First-principles data

Calculations on NaCs$_{2}$AsCl$_{6}$ (#225) with r²SCAN+rVV10 yield a position of the highest-frequency peak in the chlorine NQR spectrum of 13.4 MHz.